formula  symmetry  theory  B$_{R}$ (300 K, PBEsol) [GPa]
orthorhombic GePd  -  PBEsol, Reuss's bound at 300 K  136
elpasolite-type F$_{6}$FeK$_{2}$Li  Fm-3m, #225  PBEsol, Reuss's bound at 300 K  41.2
GePb$_{3}$Zr$_{5}$  P6$_{3}$/mcm, #193  PBEsol, Reuss's bound at 300 K  107.9
STh$_{2}$Y  R3m, #160  PBEsol, Reuss's bound at 300 K  59
NaAgTe  P4/nmm  PBEsol, Reuss's bound at 300 K  28.2
BCTi$_{2}$  R-3m, #166  PBEsol, Reuss's bound at 300 K  181
Cu$_{3}$P$_{8}$Si$_{5}$  Pmm2, #25  PBEsol, Reuss's bound at 300 K  101.7
LaRuSi$_{3}$  I4mm, #107  PBEsol, Reuss's bound at 300 K  120.8
Te$_{3}$Tl$_{4}$  I-43d, #220  PBEsol, Reuss's bound at 300 K  31.1
tetragonal In5 Pd1 Pr1  P4/mmm  PBEsol, Reuss's bound at 300 K  66.5
BNSc$_{2}$  Cmcm, #63  PBEsol, Reuss's bound at 300 K  159
LuPd$_{4}$Yb$_{3}$  Im-3m, #229  PBEsol, Reuss's bound at 300 K  85
BeSiZr  I4$_{1}$md, #109  PBEsol, Reuss's bound at 300 K  141
Heusler LuNi$_{2}$Sn  Fm-3m, #225  PBEsol, Reuss's bound at 300 K  126.7
skutterudite LaOs$_{4}$Sb$_{12}$  -  PBEsol, Reuss's bound at 300 K  108.1
Al$_{3}$B$_{4}$V  R-3m, #166  PBEsol, Reuss's bound at 300 K  146
As$_{4}$Ho$_{3}$Sc  Pm-3m, #221  PBEsol, Reuss's bound at 300 K  83.2
half-Heusler RuSbZr  -  PBEsol, Reuss's bound at 300 K  146
B$_{2}$GeIr$_{5}$Zn$_{2}$  P4/mbm, #127  PBEsol, Reuss's bound at 300 K  253.9
HoIn$_{3}$  Pm-3m, #221  PBEsol, Reuss's bound at 300 K  60